Relaxed structures from a DFT study of these cases, among others:
- the reaction OH(surface) + HF(g) → F(surface) + H2O(g) on Si(111), with one OH on each top Si atom, after replacing 0.9 OH per nm² by F
- the reaction OH(surface) + 1/2 F2(g) → F(surface) + 1/2 O2(g) + 1/2 H2(g) on Si(111), with one OH on each top Si atom, after replacing 0.9 OH per nm² by F
- the removal of one surface atom as SiF(g) on Si(111), with one OH on each top Si atom, after replacing 0.9 OH per nm² by F
- the removal of one surface atom as Si(g) on Si(111), with one OH on each top Si atom
- the reaction OH(surface) + HF(g) → F(surface) + H2O(g) on Si(111), with one OH on each top Si atom, after replacing 2.6 OH per nm² by F
- the reaction OH(surface) + 1/2 F2(g) → F(surface) + 1/2 O2(g) + 1/2 H2(g) on Si(111), with one OH on each top Si atom, after replacing 2.6 OH per nm² by F
- the removal of one surface atom as SiF(g) on Si(111), with one OH on each top Si atom, after replacing 2.6 OH per nm² by F
- the removal of one surface atom as SiF2(g) on Si(111), with one OH on each top Si atom, after replacing 2.6 OH per nm² by F

They can include metastable forms and reference structures, such as a clean host or a free molecule. Learned potentials proposed many of the starting structures, and made any amorphous part.

The surface at one coverage (FH17O8Si54), relaxed in r2SCAN+rVV10 with the first 27 atoms held:
80
Lattice="11.531 0 0 -5.7655 9.9861 0 0 0 30" pbc="T T F"
H 1.922 1.11 2
H 5.765 1.11 2
H 9.609 1.11 2
H 0 4.439 2
H 3.843 4.439 2
H 7.687 4.439 2
H -1.922 7.767 2
H 1.922 7.767 2
H 5.765 7.767 2
Si 1.922 1.11 3.495
Si 5.765 1.11 3.495
Si 9.609 1.11 3.495
Si 0 4.438 3.495
Si 3.844 4.438 3.495
Si 7.687 4.438 3.495
Si -1.922 7.767 3.495
Si 1.922 7.767 3.495
Si 5.766 7.767 3.495
Si 0 0 4.28
Si 3.844 0 4.28
Si 7.687 0 4.28
Si -1.922 3.329 4.28
Si 1.922 3.329 4.28
Si 5.766 3.329 4.28
Si -3.844 6.657 4.28
Si 0 6.657 4.28
Si 3.844 6.657 4.28
Si 0.004 -0.001 6.627
Si 7.687 0.002 6.621
Si 1.921 3.334 6.627
Si 5.768 3.331 6.629
Si 9.607 3.331 6.629
Si -3.845 6.663 6.632
Si 0.002 6.655 6.63
Si 3.842 6.654 6.63
Si -1.925 9.984 6.627
Si 0 2.221 7.403
Si 3.844 2.22 7.398
Si 7.687 2.216 7.415
Si 1.921 5.548 7.43
Si 5.766 5.55 7.421
Si -1.924 5.55 7.416
Si -3.843 8.879 7.433
Si 0.002 8.878 7.399
Si 3.843 8.878 7.395
Si 3.843 2.194 9.744
Si 0.006 8.852 9.745
Si 3.841 8.852 9.738
Si 0.003 2.196 9.751
Si 7.688 2.187 9.772
Si -1.917 5.537 9.773
Si 1.92 5.524 9.793
Si 5.758 5.537 9.781
Si -3.842 8.855 9.796
Si 1.924 1.093 10.543
Si 5.754 1.074 10.531
Si 9.622 1.071 10.529
Si -0.01 4.4 10.547
Si 3.848 4.395 10.546
Si 7.688 4.414 10.508
Si 1.925 7.748 10.542
Si -1.904 7.75 10.555
Si 5.75 7.753 10.556
F 7.692 4.363 12.13
O 5.714 0.941 12.196
O 9.657 0.923 12.194
O 1.929 1.031 12.21
O -0.052 4.249 12.21
O 3.876 4.227 12.208
O -1.828 7.648 12.213
O 1.934 7.671 12.206
O 5.674 7.664 12.214
H 9.818 1.739 12.681
H 5.562 1.763 12.674
H 1.957 1.887 12.653
H 3.956 5.047 12.708
H -0.189 5.069 12.698
H -1.747 8.487 12.679
H 1.968 8.519 12.662
H 5.605 8.508 12.674

The surface at one coverage (F3H15O6Si54), relaxed in r2SCAN+rVV10 with the first 27 atoms held:
78
Lattice="11.531 0 0 -5.7655 9.9861 0 0 0 30" pbc="T T F"
H 1.922 1.11 2
H 5.765 1.11 2
H 9.609 1.11 2
H 0 4.439 2
H 3.843 4.439 2
H 7.687 4.439 2
H -1.922 7.767 2
H 1.922 7.767 2
H 5.765 7.767 2
Si 1.922 1.11 3.495
Si 5.765 1.11 3.495
Si 9.609 1.11 3.495
Si 0 4.438 3.495
Si 3.844 4.438 3.495
Si 7.687 4.438 3.495
Si -1.922 7.767 3.495
Si 1.922 7.767 3.495
Si 5.766 7.767 3.495
Si 0 0 4.28
Si 3.844 0 4.28
Si 7.687 0 4.28
Si -1.922 3.329 4.28
Si 1.922 3.329 4.28
Si 5.766 3.329 4.28
Si -3.844 6.657 4.28
Si 0 6.657 4.28
Si 3.844 6.657 4.28
Si 0.001 0 6.627
Si 3.841 0.004 6.632
Si 7.686 0.001 6.625
Si 1.923 3.33 6.627
Si 5.764 3.333 6.632
Si 9.608 3.329 6.624
Si -0.001 6.659 6.624
Si 3.844 6.657 6.628
Si 7.683 6.662 6.632
Si -0.001 2.22 7.404
Si 3.844 2.222 7.422
Si 7.687 2.219 7.409
Si -1.923 5.548 7.404
Si 1.919 5.549 7.407
Si 5.764 5.551 7.428
Si -3.844 8.88 7.426
Si 0 8.877 7.408
Si 3.842 8.878 7.403
Si 3.845 8.856 9.749
Si 0.003 2.198 9.751
Si 3.839 2.211 9.781
Si 7.704 2.204 9.763
Si -1.909 5.533 9.755
Si 1.919 5.527 9.756
Si 5.756 5.54 9.79
Si -3.85 8.869 9.787
Si 0.016 8.861 9.762
Si 5.774 1.099 10.507
Si 9.622 1.076 10.535
Si 0.003 4.405 10.535
Si 7.695 4.428 10.508
Si 1.934 7.735 10.537
Si -1.913 7.755 10.506
Si 1.919 1.099 10.559
Si 3.833 4.423 10.56
Si 5.758 7.756 10.56
F 5.808 1.068 12.123
F 7.74 4.399 12.124
F -1.872 7.714 12.122
O 9.628 0.927 12.195
O 1.879 1.009 12.215
O -0.012 4.255 12.195
O 3.783 4.317 12.215
O 1.941 7.591 12.196
O 5.712 7.668 12.217
H 9.729 1.74 12.7
H 2.027 1.831 12.695
H 0.001 5.072 12.704
H 3.856 5.144 12.703
H 2.031 8.407 12.701
H 5.816 8.498 12.696

The surface at one coverage (F6H12O3Si54), relaxed in r2SCAN+rVV10 with the first 27 atoms held:
75
Lattice="11.531 0 0 -5.7655 9.9861 0 0 0 30" pbc="T T F"
H 1.922 1.11 2
H 5.765 1.11 2
H 9.609 1.11 2
H 0 4.439 2
H 3.843 4.439 2
H 7.687 4.439 2
H -1.922 7.767 2
H 1.922 7.767 2
H 5.765 7.767 2
Si 1.922 1.11 3.495
Si 5.765 1.11 3.495
Si 9.609 1.11 3.495
Si 0 4.438 3.495
Si 3.844 4.438 3.495
Si 7.687 4.438 3.495
Si -1.922 7.767 3.495
Si 1.922 7.767 3.495
Si 5.766 7.767 3.495
Si 0 0 4.28
Si 3.844 0 4.28
Si 7.687 0 4.28
Si -1.922 3.329 4.28
Si 1.922 3.329 4.28
Si 5.766 3.329 4.28
Si -3.844 6.657 4.28
Si 0 6.657 4.28
Si 3.844 6.657 4.28
Si 3.844 0.001 6.625
Si 7.685 0.001 6.631
Si 11.529 0.002 6.628
Si -1.923 3.33 6.63
Si 1.92 3.33 6.628
Si 5.766 3.33 6.625
Si -3.843 6.659 6.625
Si -0.001 6.659 6.631
Si 3.842 6.659 6.629
Si -0.001 2.22 7.418
Si 3.844 2.221 7.404
Si 7.685 2.221 7.416
Si -1.924 5.549 7.415
Si 1.921 5.549 7.418
Si 5.765 5.549 7.405
Si -3.844 8.878 7.404
Si -0.002 8.878 7.418
Si 3.843 8.877 7.418
Si 0.004 2.217 9.777
Si 3.86 2.212 9.753
Si 7.679 2.216 9.769
Si -1.93 5.545 9.768
Si 1.926 5.547 9.777
Si 5.782 5.541 9.755
Si -3.828 8.869 9.753
Si -0.01 8.874 9.773
Si 3.847 8.875 9.776
Si 1.936 1.103 10.504
Si 9.605 1.112 10.523
Si -0.004 4.441 10.523
Si 3.857 4.432 10.504
Si 1.918 7.77 10.524
Si 5.779 7.761 10.505
Si 5.768 1.096 10.559
Si 7.691 4.424 10.558
Si -1.921 7.751 10.558
F 1.967 1.075 12.115
F 9.6 1.112 12.13
F -0.01 4.441 12.13
F 3.887 4.404 12.115
F 5.809 7.737 12.115
F 1.915 7.768 12.131
O 5.732 0.965 12.207
O 7.655 4.289 12.206
O -1.963 7.61 12.206
H 5.917 1.748 12.736
H 7.857 5.068 12.736
H -1.797 8.393 12.74

The surface at one coverage (F9H9Si54), relaxed in r2SCAN+rVV10 with the first 27 atoms held:
72
Lattice="11.531 0 0 -5.7655 9.9861 0 0 0 30" pbc="T T F"
H 1.922 1.11 2
H 5.765 1.11 2
H 9.609 1.11 2
H 0 4.439 2
H 3.843 4.439 2
H 7.687 4.439 2
H -1.922 7.767 2
H 1.922 7.767 2
H 5.765 7.767 2
Si 1.922 1.11 3.495
Si 5.765 1.11 3.495
Si 9.609 1.11 3.495
Si 0 4.438 3.495
Si 3.844 4.438 3.495
Si 7.687 4.438 3.495
Si -1.922 7.767 3.495
Si 1.922 7.767 3.495
Si 5.766 7.767 3.495
Si 0 0 4.28
Si 3.844 0 4.28
Si 7.687 0 4.28
Si -1.922 3.329 4.28
Si 1.922 3.329 4.28
Si 5.766 3.329 4.28
Si -3.844 6.657 4.28
Si 0 6.657 4.28
Si 3.844 6.657 4.28
Si -0.001 0.001 6.628
Si 3.843 0.001 6.628
Si 7.687 0.001 6.628
Si -1.923 3.33 6.628
Si 1.921 3.33 6.628
Si 5.765 3.33 6.628
Si -3.844 6.659 6.628
Si -0.001 6.659 6.628
Si 3.843 6.659 6.628
Si -0.001 2.22 7.413
Si 3.843 2.22 7.413
Si 7.687 2.22 7.413
Si -1.922 5.549 7.413
Si 1.921 5.549 7.413
Si 5.765 5.549 7.413
Si -3.844 8.878 7.413
Si -0.001 8.878 7.413
Si 3.843 8.878 7.413
Si 0 2.219 9.768
Si 3.844 2.219 9.768
Si 7.687 2.219 9.768
Si -1.922 5.548 9.768
Si 1.922 5.548 9.768
Si 5.765 5.548 9.768
Si -3.844 8.877 9.768
Si 0 8.877 9.768
Si 3.844 8.877 9.768
Si 1.922 1.11 10.523
Si 5.765 1.11 10.523
Si 9.609 1.11 10.523
Si 0 4.439 10.523
Si 3.843 4.439 10.523
Si 7.687 4.439 10.523
Si -1.922 7.767 10.523
Si 1.922 7.767 10.523
Si 5.765 7.767 10.523
F 1.922 1.11 12.125
F 5.765 1.11 12.125
F 9.609 1.11 12.125
F 0 4.439 12.125
F 3.843 4.439 12.125
F 7.687 4.439 12.125
F -1.922 7.768 12.125
F 1.922 7.768 12.125
F 5.765 7.768 12.125
